Computed values

* TaRhAu (space group I4mm, no. 107): MACE-MPA-0 (machine-learned potential) formation energy from the elements -0.38 eV atom⁻¹
* La3Ni2C6 (space group I4/mmm): r²SCAN atomic volume 15.0 Å^3/atom
* CsBaP (space group P4/nmm, no. 129): GGA-PBEsol atomic volume 41.1 Å^3/atom
* V10NbW (space group P2/m): HSEsol DOS near E_F (about ±0.4 eV) 1.138 states/eV per atom
* HfNbPtS6 (space group P3m1, no. 156), -1.5% biaxial strain in the (0001) plane: HSE06+D3(BJ) computed band gap 0.00 eV
* face-centered cubic argon: HSE06+D3 (remark: doubtful) m_h* (harmonic average over directions) 3.330 m_e
* Sr2PtNiO6 (space group R-3), -1.5% biaxial strain in the (11-20) plane, other dimensions held: r²SCAN strain energy 6.685 meV atom⁻¹, mean in-plane stress σ_∥ (positive = tensile) -5.873 GPa
* Ca2CdPBi (space group Cmc21, no. 36), -1.5% uniaxial strain along [100]: HSE computed band gap 0.72 eV
* Ti4N5 (space group I4/m, no. 87): PET-OMAD-S (machine-learned potential) formation energy from the elements -1.70 eV atom⁻¹
* C6H9N3S2 (space group P21), at 1 GPa: rVV10 longest C bond length in the first coordination shell 1.692 Å, (V − V_0)/V_0 -9.992 %
* PbSnSb2O8 (space group C2/m): MACE-MPA-0 (machine-learned potential) VRH shear modulus G 43.63 GPa, polycrystalline Young's modulus (Hill) 108.2 GPa, ν_H 0.240, longitudinal sound velocity v_l (polycrystalline) 4.394 km s⁻¹, isotropic aggregate V_S 2.570 km s⁻¹, Debye temperature from elastic constants 347.1 K
* Y5Sn3N8 (space group R-3m, no. 166): GGA-PBEsol (remark: without LO-TO splitting) highest Γ-point phonon frequency 512 cm⁻¹
* Rh7Sn (space group Fm-3m, no. 225): PET-OMat-S (machine-learned potential) minimum optical phonon frequency ω_min at the Γ point (imaginary modes negative) 97.02 cm⁻¹
* GaAlAsSb (space group P2/m, no. 10): PET-OMAD-S (machine-learned potential) formation energy from the elements -0.05 eV atom⁻¹
* Ba2IrAuIn4 (space group Amm2, no. 38): BLYP computed band gap 0.00 eV
* C10H8 (space group P21/c), at 0.5 GPa: TASK (remark: doubtful) m_h* (harmonic average over directions) 3.143 m_e
* CaSiP2O8 (space group C2/c): r²SCAN median energy of optical transitions 13.64 eV
* Cr4RuIr4 (space group Imm2, no. 44): r²SCAN density 15.30 g/cm^3, mean nearest-neighbour (NN) spacing 2.582 Å, cell parameter a 3.698 Å, lattice constant b 7.946 Å, lattice constant c 7.963 Å, avg. NN distance at the Ru site (12 neighbors) 2.654 Å
* beta-lithium orthophosphate: GGA-PBEsol longest P bond length in the first coordination shell 1.556 Å
* cobalt distannide (space group I4/mcm, no. 140), -2.25% uniaxial strain along [001]: optB88-vdW DOS near E_F (about ±0.2 eV) 0.554 states/eV per atom, strain energy 4.005 meV atom⁻¹, uniaxial stress (tension positive) -3.306 GPa
* Sb4S2Se3Te (space group Pm, no. 6), on the lattice of In4S2Se3Te: rev-vdW-DF2 median energy of optical transitions 2.036 eV
* Mn2Al (space group I4/mmm), -0.5% biaxial strain in the (110) plane: GGA-PBEsol atomic volume 11.1 Å^3/atom
* Sc3P2Bi (space group P63/mmc, no. 194): WC DOS near E_F (about ±0.4 eV) 0.394 states/eV per atom
* thortveitite-type Sc2Ge2O7 (space group C2/m): LAK (remark: doubtful: it includes the strain energy of another functional's geometry) formation energy from the elements -2.82 eV atom⁻¹